[MACE-MPA-0 (machine-learned potential)] monoclinic ordered Mg₀.₂Hg₀.₄Zn₀.₄O [#12]: mean atomic volume = 12.2 Å³ per atom
[PET-OMat-S (machine-learned potential)] CrFeCo4Ge2 [R-3m], -2% biaxial strain in the (0001) plane: elastic strain energy = 11.98 meV per atom, average in-plane normal stress (+ tensile, − compressive) = -8.297 GPa
[DFT-r2SCAN] tetragonal ordered Mg₀.₅Cd₀.₅S [#123]: density = 4.356 g/cm3, average distance from each atom to its closest neighbor = 2.674 Å, lattice constant a = 3.782 Å, lattice parameter c = 5.353 Å, average Cd-site bond length (6 nearest neighbors) = 2.675 Å
[DFT-PBEsol] TiNbRu2 [Fm-3m], at 5 GPa: lattice constant a = 6.146 Å, density = 9.809 g/cm3, average distance from each atom to its closest neighbor = 2.661 Å, minimum first-shell distance around Nb = 2.661 Å, maximum first-shell bond length around niobium = 2.661 Å, relative volume variation = -1.937 %
[DFT-PBE] wurtzite Si₀.₅Ge₀.₅: relative energy E_rel (reference: R3̄m structure) = 22.04 meV per atom
[DFT-PBEsol] monoclinic GdGaAl₂O₆ [#8]: electron effective mass m* = 0.37 m₀
[optB88-vdW] TiN, ε_[111] = +0.5%, uniaxial: density of states N(E) averaged over approximately EF ± 0.2 eV = 0.433 states/eV per atom, average electron speed at the Fermi level = 6.857 10⁵ m/s
[PET-OMat-S (machine-learned potential)] tetragonal MnFe₃Pd₂Ni₂ [#99]: min. optical phonon freq. at Γ (imag. as negative) = 71.60 cm^-1